Computed values

crystal, symmetry, case, theory, remark, result
rubidium cobalt fluoride Rb₂CoF₄, I4/mmm, treated as non-magnetic, rMS-RPBEl, doubtful: it includes the strain energy of another functional's geometry, energy relative to the ferromagnetic start 854.7 meV per Co atom
intermetallic RuCo₄, I4/m, -, TASK, -, magnetic moment 1.76 μB per atom
intermetallic NbMo₃, Immm, -, r2SCAN+SOC, -, density of states within about 0.2 eV of the Fermi level 0.463 states/eV per atom
ZnCdGe₂P₃As, P1, -, r²SCAN, -, formation energy -0.20 eV per atom
CH₃PbNO, Pnma, -, HSE06+D3(BJ), doubtful: it includes the strain energy of another functional's geometry, formation energy 0.07 eV per atom
intermetallic Ti₆CrOsRu₄, Immm, -, r²SCAN, doubtful, volume 14.5 Å³ per atom
iron nickel boride Fe₂NiB, I4̄, -0.5% axial strain in the [001] direction, PBEsol, -, "density of states within about 0.4 eV of the Fermi level 0.938 states/eV per atom; spin polarisation near the Fermi level -15.79 %; largest spin moment on one atom 1.854 μB; energy relative to the unstrained cell 0.234 meV/atom; uniaxial stress, positive in tension -1.818 GPa"
HfZr₃S₄Se₄, P3m1, -, M08-SO, -, calculated band gap 3.46 eV
AgAuAl2S4, P2221, -, PET-OMat-S+D3(BJ) (machine-learned potential), without LO-TO splitting, highest zone-center phonon 466 cm⁻¹
lithium tantalum bismuth oxide Li₆TaBiO₈, Fmm2, -1% axial strain in the [010] direction, r²SCAN, -, volume 9.7 Å³ per atom
intermetallic MgLaYAl, P4/nmm, -, optB88-vdW, -, density of states within about 0.4 eV of the Fermi level 0.791 states/eV per atom
lithium silver chromium oxide LiAgCrO₄, I4̄, +3.6% axial strain in the [001] direction, revTPSS, -, calculated smallest direct gap 1.706 eV